DFT results

cobalt indium silicide CoInSi (P2₁/m, No. 11) / MACE-MPA-0 (machine-learned potential) / formation energy: -0.22 eV atom⁻¹
Li3AsSe3S (Cm) / BEEF-vdW (remark: doubtful) / CBM effective mass: 0.94 m₀
lead zinc tin selenide Pb₂ZnSnSe₄ (R-3m, No. 166) / GGA-PBEsol / electronic density of states near the Fermi level (within about 0.2 eV): 0.047 states/eV per atom / Voigt–Reuss–Hill shear modulus: 15.17 GPa / E_Hill: 41.92 GPa / c11: 71.31 GPa / c12: 55.47 GPa / c13: 48.41 GPa
HgPbSn2Te4 (P2/m) / GGA-PBEsol / mass per unit volume: 7.832 g/cm³ / ⟨dNN⟩: 3.102 angstrom / cell parameter a: 7.668 angstrom / lattice parameter b: 4.420 angstrom / unit-cell parameter c: 7.700 angstrom / lattice angle β of the conventional cell: 110.2 deg
intermetallic Ta₂NbWRu₂ (Cmmm, No. 65), pressure: 5 GPa / r2SCAN+SOC / computed VBM–CBM gap: 0.00 eV
Pt₁₀SiGe (P-1, No. 2) / r²SCAN / minimum optical phonon frequency ω_min at the Γ point (imaginary modes negative): 15.94 cm⁻¹
silver copper sulfide AgCuS (P6₃/mmc, No. 194), using the NaCuS cell parameters / DFT-LDA / electronic density of states near the Fermi level (within about 0.2 eV): 0.071 states/eV per atom
intermetallic TaPt₂ (Immm, No. 71) / HSE / bulk elastic modulus: 280 GPa
CdHg₄Se₂Te₃ (R3m, No. 160) / MACE-MPA-0 (machine-learned potential) (remark: without LO-TO splitting) / maximum zone-center phonon frequency (no LO-TO splitting): 156 cm⁻¹
lanthanum magnesium zinc nitride La₂MgZnN (P4/mmm, No. 123) / r²SCAN / cell volume per atom: 22.7 Å^3/atom
WMo₂STe₄Se (Cm, No. 8) / HSE (remark: doubtful: it includes the strain energy of another functional's geometry) / E_mix (ref. WMo₂SSe₅ and WMo₂STe₅, both Cm): 5.012 meV per atom
sodium lead mercury chloride Na₂PbHgCl₆ (R3, No. 146) / GGA-PBEsol / CBM effective mass: 0.87 m₀
In₃Al₂P₂Sb₃ (R3m, No. 160), ε_biax = +3% in the (0001) plane / GGA-PBEsol / strain energy per atom: 17.11 meV per atom / average in-plane normal stress (+ tensile, − compressive): 3.065 GPa
BaCdGa2Al (I-4m2) / PET-MAD-S 1.6 (machine-learned potential) / bulk elastic modulus: 50 GPa
In₄NSb₂As (Pm, No. 6) / GGA-PBEsol / formation energy: 0.05 eV atom⁻¹
MoO₃-II / DFT-LDA (remark: without LO-TO splitting) / maximum zone-center phonon frequency (no LO-TO splitting): 1036 cm⁻¹; vs experiment: MoO3 (Pnma): highest zone-centre phonon 1004 cm⁻¹ (298 K, b_u Mo-O1 stretch, infrared spectroscopy)